compound	symmetry	system	method	remark	result
Ba₆PtS₅	C2/m	electron transport	HSE06 + spin-orbit coupling	-	Seebeck coefficient at 900 K (doping 1e+18 per cm³) -763 μV/K; Seebeck coefficient at 900 K (doping 1e+19 per cm³) -565 μV/K; Seebeck coefficient at 900 K (doping 1e+20 per cm³) -366 μV/K; Seebeck coefficient at 900 K (doping 1e+21 per cm³) -164 μV/K
C₆H₃Li₂N₃O₇	P2₁	positive charge carriers (holes)	r2SCAN + spin-orbit coupling	The holes are so heavy that they may hop rather than move in bands, which the calculation assumes	Seebeck coefficient at 900 K (doping 1e+18 per cm³) 784 μV/K; Seebeck coefficient at 900 K (doping 1e+19 per cm³) 586 μV/K; Seebeck coefficient at 900 K (doping 1e+20 per cm³) 386 μV/K; Seebeck coefficient at 900 K (doping 1e+21 per cm³) 180 μV/K
LiLa2VO6	P-1	holes	HSE06 + spin-orbit coupling	-	Seebeck coefficient at 900 K (doping 1e+18 per cm³) 819 μV/K; Seebeck coefficient at 900 K (doping 1e+19 per cm³) 620 μV/K; Seebeck coefficient at 900 K (doping 1e+20 per cm³) 422 μV/K; Seebeck coefficient at 900 K (doping 1e+21 per cm³) 223 μV/K
Cs₂Zn₃S₄	Ibam	positive charge carriers (holes)	r2SCAN + spin-orbit coupling	-	Seebeck coefficient at 900 K (doping 1e+18 per cm³) 784 μV/K; Seebeck coefficient at 900 K (doping 1e+19 per cm³) 586 μV/K; Seebeck coefficient at 900 K (doping 1e+20 per cm³) 389 μV/K; Seebeck coefficient at 900 K (doping 1e+21 per cm³) 199 μV/K
CoSc₇Br₁₂	R3̄	electron transport	HSE06 + spin-orbit coupling	The electrons are so heavy that they may hop rather than move in bands, which the calculation assumes	Seebeck coefficient at 900 K (doping 1e+18 per cm³) 235 μV/K; Seebeck coefficient at 900 K (doping 1e+19 per cm³) 205 μV/K; Seebeck coefficient at 900 K (doping 1e+20 per cm³) -103 μV/K; Seebeck coefficient at 900 K (doping 1e+21 per cm³) -163 μV/K
pyrite-type MgSe₂	Pa3̄	electron transport	r2SCAN + spin-orbit coupling	-	Seebeck coefficient at 900 K (doping 1e+18 per cm³) -779 μV/K; Seebeck coefficient at 900 K (doping 1e+19 per cm³) -581 μV/K; Seebeck coefficient at 900 K (doping 1e+20 per cm³) -383 μV/K; Seebeck coefficient at 900 K (doping 1e+21 per cm³) -192 μV/K
Ga4SnO8	C2/m	electrons	HSE06 + spin-orbit coupling	-	Seebeck coefficient at 900 K (doping 1e+18 per cm³) -476 μV/K; Seebeck coefficient at 900 K (doping 1e+19 per cm³) -282 μV/K; Seebeck coefficient at 900 K (doping 1e+20 per cm³) -113 μV/K
YScO₃	Ibca	positive charge carriers (holes)	r2SCAN + spin-orbit coupling	-	Seebeck coefficient at 900 K (doping 1e+18 per cm³) 826 μV/K; Seebeck coefficient at 900 K (doping 1e+19 per cm³) 628 μV/K; Seebeck coefficient at 900 K (doping 1e+20 per cm³) 429 μV/K; Seebeck coefficient at 900 K (doping 1e+21 per cm³) 232 μV/K